MgScCo₄ [F4̄3m] by OFR2 (remark: doubtful: it includes the strain energy of another functional's geometry) → formation energy from the elements -0.21 eV per atom
Hf₂Si [I4/mcm], uniaxial strain ε = +2% along [110] by TM → density of electronic states g(E) within roughly 0.2 eV on either side of the Fermi level 0.375 states/eV per atom, total energy per atom referenced to zero strain 5.465 meV/atom, uniaxial tensile stress (negative in compression) 4.834 GPa